| crystal | symmetry | system | theory | remark | formation energy [eV per atom] |
|---|---|---|---|---|---|
| Cr3Tl2Se6O18 | P1 | - | PBE+U | - | -1.44 |
| LaTaO4 | C2/m | - | AM05 | - | -3.19 |
| TiTaNbC₃ | P-3m1 | P-3m1 order with 33% unlike pairs | rev-vdW-DF2 | - | -0.76 |
| Nb₅Se₄ | I4/m | - | vdW-DF | doubtful: it includes the strain energy of another functional's geometry | -0.57 |
| GaAl3Sb4 | Pmm2 | - | MACE-MPA-0 (machine-learned potential) | doubtful: it relaxed to a cell whose proportions differ from the given one's by over 8% | 0.03 |
| WMo3N4 | Fdd2 | - | PBE | - | -0.34 |
| PbGeS2 | Pmc21 | - | PBE | doubtful: it includes the strain energy of another functional's geometry | -0.39 |
| LaPd₂Al₃ | P6/mmm | - | PBE | doubtful: it includes the strain energy of another functional's geometry | -0.83 |
| TiZn₂ | Fd-3m | started as R32 | PET-OMat-S (machine-learned potential) | - | -0.20 |
| In4S3Te3 | C2/m | - | PBE+D3(BJ) | - | -0.37 |
| CsCu₄Se₃ | P4/mmm | - | r2SCAN | - | -0.47 |
| ordered Cd₀.₅Hg₀.₅S | R3m | - | PBE+D3+SOC | - | -0.65 |